{"compound": "aluminum tin selenide (Al2SnSe)", "space_group": "I-42d", "system": "ε_biax = +2% in the (110) plane", "method": "r²SCAN", "out-of-plane strain normal to (110) [%]": -1.061}
{"compound": "Al7N2P4As", "space_group": "R3m", "method": "AM05", "remark": "doubtful: it includes the strain energy of another functional's geometry", "formation energy from the elements [eV atom⁻¹]": -0.5}
{"compound": "SrNiAgGa", "space_group": "R3m", "system": "on the lattice of SrNiCuGa", "method": "HSE", "density of states within about 0.2 eV of the Fermi energy [states/eV per atom]": 0.457, "average Fermi velocity [10⁵ m/s]": 7.130}
{"compound": "ZnIn3AsTe4", "space_group": "P1", "method": "PET-OMat-S+D3(BJ) (machine-learned potential)", "formation energy from the elements [eV atom⁻¹]": -0.3}